At the r2SCAN level, cubic Y2PdAg (Fm-3m) (constrained to the Sc2PdAg lattice) shows an electronic DOS in a window of about ±0.2 eV centered on the Fermi energy of 0.638 states/eV per atom, an average electron speed at the Fermi level of 5.469 10⁵ m/s, a Voigt–Reuss–Hill shear modulus of 41.53 GPa, an aggregate Young's modulus Y (VRH) of 115.2 GPa, an elastic stiffness constant C11 of 203.9 GPa and an elastic stiffness constant C12 of 152.4 GPa.
According to r2SCAN, tetragonal ZrPt5Co2 (I4/mmm) has an electronic DOS in a window of about ±0.2 eV centered on the Fermi energy of 0.643 states/eV per atom, a spin polarisation in the vicinity of the Fermi level of -35.45 %, a Voigt–Reuss–Hill shear modulus of 88.83 GPa, an aggregate Young's modulus Y (VRH) of 235.7 GPa, an elastic stiffness constant C11 of 320.7 GPa and an elastic stiffness constant C12 of 193.2 GPa.
At the optB86b-vdW level, orthorhombic NbV2Si (Ama2) (biaxial ε_∥ = +1%, (100) plane) shows an electronic DOS in a window of about ±0.2 eV centered on the Fermi energy of 1.474 states/eV per atom.
According to PBEsol, monoclinic Sr2MgGa2As4 (C2/m) (+3% [100]/[010] shear strain) has an electronic DOS in a window of about ±0.2 eV centered on the Fermi energy of 0.193 states/eV per atom, a strain energy of 1.809 meV/atom and a shear stress of 0.826 GPa.
According to PBEsol, hexagonal V5Ge (P-62m) has an electronic DOS in a window of about ±0.2 eV centered on the Fermi energy of 1.135 states/eV per atom.
According to OFR2, tetragonal CuAl6 (I4/mmm) ((001) biaxial strain, ε_∥ = -2.25%, ε_⊥ = 0) has an electronic DOS in a window of about ±0.2 eV centered on the Fermi energy of 0.352 states/eV per atom.
According to r2SCAN, monoclinic RhCuZn4 (C2/m) has an electronic DOS in a window of about ±0.2 eV centered on the Fermi energy of 0.321 states/eV per atom, a Voigt–Reuss–Hill shear modulus of 41.10 GPa, an aggregate Young's modulus Y (VRH) of 112.2 GPa, an isotropic Poisson ratio (VRH) of 0.365, a polycrystalline longitudinal sound velocity of 4.642 km/s and a transverse wave speed c_T in a polycrystalline solid of 2.141 km/s.
At the PBEsol level, B2 RhIn shows an electronic DOS in a window of about ±0.2 eV centered on the Fermi energy of 0.611 states/eV per atom and an average electron speed at the Fermi level of 3.790 10⁵ m/s.
At the HSE06 level, orthorhombic Au6InSb (Pmm2) (uniaxially strained by -3% along [100]) (remark: doubtful: the k-mesh, or the interpolation on it, may be too coarse) shows an electronic DOS in a window of about ±0.2 eV centered on the Fermi energy of 0.256 states/eV per atom.
According to LDA, cubic Ge (Im-3m) has an electronic DOS in a window of about ±0.2 eV centered on the Fermi energy of 0.489 states/eV per atom and an average electron speed at the Fermi level of 15.76 10⁵ m/s.
According to LDA, tetragonal TaNbAu8 (P4/m) has an electronic DOS in a window of about ±0.2 eV centered on the Fermi energy of 0.837 states/eV per atom.
At the N12 level, MnNi6Hg (P4/mmm) shows an electronic DOS in a window of about ±0.2 eV centered on the Fermi energy of 1.202 states/eV per atom, a spin polarisation in the vicinity of the Fermi level of -26.44 %, a maximum site-projected spin moment of 3.051 μB, a magnetocrystalline anisotropy energy (MAE, easy axis positive) of 0.000 meV/atom, a uniaxial magnetocrystalline anisotropy constant K_u (positive for easy axis) of -0.002 MJ/m³ and an orbital part of the moment on the most strongly magnetic element of 0.023 μB.
According to OFR2, tetragonal LaY2Co2B2C3 (I4/mmm) has an electronic DOS in a window of about ±0.2 eV centered on the Fermi energy of 0.637 states/eV per atom, a spin polarisation in the vicinity of the Fermi level of -41.24 % and a maximum site-projected spin moment of 0.560 μB.
According to HSE06, cubic Au6BBi2 (Fm-3m) (remark: doubtful) has an electronic DOS in a window of about ±0.2 eV centered on the Fermi energy of 0.397 states/eV per atom.
According to HSE06+D3(BJ), orthorhombic GeSeTe (Immm) (P = 3 GPa) has an electronic DOS in a window of about ±0.2 eV centered on the Fermi energy of 0.118 states/eV per atom.
According to TASK, orthorhombic LaCoH5 (Immm) (P = 4 GPa) has an electronic DOS in a window of about ±0.2 eV centered on the Fermi energy of 0.083 states/eV per atom.
According to r2SCAN, hexagonal Ni7Sn (P-6m2) ((0001) biaxial strain, ε_∥ = -3.6%, ε_⊥ = 0) has an electronic DOS in a window of about ±0.2 eV centered on the Fermi energy of 1.170 states/eV per atom, a spin polarisation in the vicinity of the Fermi level of -64.99 %, a maximum site-projected spin moment of 0.669 μB, a strain energy of 48.65 meV/atom and a mean in-plane stress (negative in compression) of -20.08 GPa.
According to r2SCAN, Mn2In3 (P4/m) (on the lattice of Ti2In3) has an electronic DOS in a window of about ±0.2 eV centered on the Fermi energy of 0.555 states/eV per atom, a spin polarisation in the vicinity of the Fermi level of -35.95 % and a maximum site-projected spin moment of 4.125 μB.
At the mBEEF level, monoclinic Au3Ni4 (C2/m) shows an electronic DOS in a window of about ±0.2 eV centered on the Fermi energy of 0.758 states/eV per atom, a spin polarisation in the vicinity of the Fermi level of -65.09 % and a maximum site-projected spin moment of 0.857 μB.
At the LDA level, V2PtNi3 (P4/mmm) (on the lattice of V2FeNi3) shows an electronic DOS in a window of about ±0.2 eV centered on the Fermi energy of 1.077 states/eV per atom.
According to HSE06, tetragonal CoGe2 (P4_2/mnm) has an electronic DOS in a window of about ±0.2 eV centered on the Fermi energy of 0.283 states/eV per atom, a Voigt–Reuss–Hill shear modulus of 58.55 GPa, an aggregate Young's modulus Y (VRH) of 152.1 GPa, a ΔE relative to I4/mcm of 9.53 meV/atom and an isotropic Poisson ratio (VRH) of 0.299.
According to PBEsol, tetragonal La2Ni3ZnSb4 (P-4m2) (uniaxially strained by -1% along [110]) (remark: doubtful: the average over energy may be far from the value at the Fermi level itself, and can even change the other way) has an electronic DOS in a window of about ±0.2 eV centered on the Fermi energy of 0.391 states/eV per atom.
According to r2SCAN, tetragonal PdCoPt2 (P4/mmm) has an electronic DOS in a window of about ±0.2 eV centered on the Fermi energy of 1.075 states/eV per atom, an average electron speed at the Fermi level of 3.465 10⁵ m/s, a spin polarisation in the vicinity of the Fermi level of -45.99 % and a maximum site-projected spin moment of 2.252 μB.
At the r2SCAN level, BaIrRhO6 (P312) (at 4 GPa) (remark: doubtful: the average over energy may be far from the value at the Fermi level itself, and can even change the other way) shows an electronic DOS in a window of about ±0.2 eV centered on the Fermi energy of 0.468 states/eV per atom.